Computed values

r2SCAN gives NiAs-type manganese monoantimonide a dip position in the reflection spectrum of 580 nm and a R$_{min}$ at the reflectivity dip of 49 %.

r2SCAN predicts that ZrCo4Ga (F-43m) has a dip position in the reflection spectrum of 400 nm and a R$_{min}$ at the reflectivity dip of 53 %.

r2SCAN gives Zr$_{5}$CN$_{4}$ (R-3m, No. 166) a dip position in the reflection spectrum of 400 nm and a R$_{min}$ at the reflectivity dip of 11 %.

r2SCAN gives SrCo$_{2}$In$_{9}$ (P6/mmm, No. 191) a dip position in the reflection spectrum of 570 nm and a R$_{min}$ at the reflectivity dip of 60 %.

r2SCAN predicts that Sc$_{5}$Hf$_{3}$N$_{8}$ (R-3m, No. 166) has a dip position in the reflection spectrum of 530 nm and a R$_{min}$ at the reflectivity dip of 1 %.

r2SCAN gives SrAu2Zn4 (P42/mnm) a dip position in the reflection spectrum of 470 nm and a R$_{min}$ at the reflectivity dip of 63 %.

r2SCAN predicts that ZrNi2ZnAl4 (I4/mmm) has a dip position in the reflection spectrum of 490 nm and a R$_{min}$ at the reflectivity dip of 42 %.

r2SCAN gives SrZn$_{2}$Si$_{2}$ (P2$_{1}$/m, No. 11) a dip position in the reflection spectrum of 740 nm and a R$_{min}$ at the reflectivity dip of 48 %.

r2SCAN gives CaMgAuGa (Cmc2$_{1}$, No. 36) a dip position in the reflection spectrum of 630 nm and a R$_{min}$ at the reflectivity dip of 49 %.

r2SCAN predicts that LaPdGa (P-62m, No. 189) has a dip position in the reflection spectrum of 410 nm and a R$_{min}$ at the reflectivity dip of 41 %.

r2SCAN gives La$_{2}$Ir$_{2}$Al (Immm, No. 71) a dip position in the reflection spectrum of 530 nm and a R$_{min}$ at the reflectivity dip of 43 %.

r2SCAN predicts that Ru2RhAl3 (Cmmm) has a dip position in the reflection spectrum of 600 nm and a R$_{min}$ at the reflectivity dip of 32 %.

r2SCAN gives GaHfS (P4/nmm) a dip position in the reflection spectrum of 450 nm and a R$_{min}$ at the reflectivity dip of 34 %.

r2SCAN gives Sc2AuZn16 (R3m) a dip position in the reflection spectrum of 620 nm and a R$_{min}$ at the reflectivity dip of 54 %.

r2SCAN gives Ba$_{2}$RhPd$_{3}$Sb$_{4}$ (P-4m2, No. 115) a dip position in the reflection spectrum of 480 nm and a R$_{min}$ at the reflectivity dip of 30 %.

r2SCAN predicts that Ti$_{2}$VB$_{4}$ (Immm, No. 71) has a dip position in the reflection spectrum of 440 nm and a R$_{min}$ at the reflectivity dip of 44 %.

r2SCAN gives Mn$_{2}$AuS$_{4}$ (Fd-3m, No. 227) a dip position in the reflection spectrum of 650 nm and a R$_{min}$ at the reflectivity dip of 32 %.

r2SCAN predicts that RhCuGa4 (I41/amd) has a dip position in the reflection spectrum of 420 nm and a R$_{min}$ at the reflectivity dip of 53 %.

r2SCAN gives RuIrGaGe (F-43m, No. 216) a dip position in the reflection spectrum of 550 nm and a R$_{min}$ at the reflectivity dip of 46 %.

r2SCAN predicts that Nb$_{3}$AlB$_{4}$ (Pmmm, No. 47) has a dip position in the reflection spectrum of 570 nm and a R$_{min}$ at the reflectivity dip of 50 %.

r2SCAN+rVV10 gives Ba$_{3}$Pt$_{2}$Zn$_{2}$As$_{4}$ (P-3m1, No. 164) a dip position in the reflection spectrum of 410 nm and a R$_{min}$ at the reflectivity dip of 29 %.

r2SCAN predicts that Y$_{5}$RuZn$_{4}$ (P4/mmm, No. 123) has a dip position in the reflection spectrum of 420 nm and a R$_{min}$ at the reflectivity dip of 44 %.

r2SCAN predicts that Ba2Pd4BiAs3 (P-4m2) has a dip position in the reflection spectrum of 470 nm and a R$_{min}$ at the reflectivity dip of 22 %.

r2SCAN gives Ag7S5 (C2/m) a dip position in the reflection spectrum of 480 nm and a R$_{min}$ at the reflectivity dip of 16 %.

r2SCAN gives Sr3PtGa3Ge2 (P-62m) a dip position in the reflection spectrum of 420 nm and a R$_{min}$ at the reflectivity dip of 44 %.

r2SCAN+rVV10 gives ordered LaSb$_{0.8}$As$_{0.2}$ (I4/mmm, No. 139) a dip position in the reflection spectrum of 620 nm and a R$_{min}$ at the reflectivity dip of 34 %.

r2SCAN gives cubic Laves phase terbium dialuminide a dip position in the reflection spectrum of 390 nm and a R$_{min}$ at the reflectivity dip of 51 %.

r2SCAN predicts that TaRhIrPt (Pmmm, No. 47) has a dip position in the reflection spectrum of 740 nm and a R$_{min}$ at the reflectivity dip of 50 %.

r2SCAN predicts that ordered ScTe$_{0.5}$Se$_{0.5}$ (P-6m2, No. 187) has a dip position in the reflection spectrum of 480 nm and a R$_{min}$ at the reflectivity dip of 20 %.

r2SCAN predicts that Sc$_{7}$Ir$_{2}$Te$_{2}$ (Imm2, No. 44) has a dip position in the reflection spectrum of 490 nm and a R$_{min}$ at the reflectivity dip of 35 %.

r2SCAN+rVV10 predicts that BaAuSe3 (P21/m) has a dip position in the reflection spectrum of 420 nm and a R$_{min}$ at the reflectivity dip of 23 %.

r2SCAN gives Sr$_{2}$CuZn$_{3}$Ge$_{4}$ (P-4m2, No. 115) a dip position in the reflection spectrum of 580 nm and a R$_{min}$ at the reflectivity dip of 43 %.